Calculated properties

cubic AlSc3 (111) [Pm-3m, #221], thickness t = 12.6 Å / PBEsol / electronic density of states near the Fermi level (within about 0.2 eV): 1.527 states/eV per atom
CSnZr2 MAX phase / r²SCAN / electronic density of states near the Fermi level (within about 0.2 eV): 0.365 states/eV per atom
tetragonal CaCuF4 [I4/mcm, #140], neutral antisite calcium on the copper sublattice, vs. pure elements, 24 atoms/cell / LDA (remark: doubtful: it includes the strain energy of another functional's geometry) / formation energy E_f: -8.6 eV
orthorhombic B2CoFe3 (110) [Fmm2, #42], thickness t = 3.5 Å / LDA / electronic density of states near the Fermi level (within about 0.2 eV): 0.984 states/eV per atom / spin polarisation in the vicinity of the Fermi level: -38.42 % / maximum spin magnetic moment on a single atom: 2.166 Bohr magnetons
tetragonal O6Pb2TiV [P4/mmm, #123] / LDA / a: 3.850 Å / cell length c: 7.717 Å
Ag [Fm-3m] / rSCAN / average band velocity magnitude at EF: 15.04 10⁵ m/s
monoclinic GeN4Si2 (010) [P21/m, #11], thickness t = 5.9 Å / PBEsol (remark: doubtful: it includes the strain energy of another functional's geometry) / surface formation energy: 2.6 J/m^2
L21 AlCo2Fe (110), thickness t = 4.0 Å / PBEsol / net spin moment: 1.2 μ_B/atom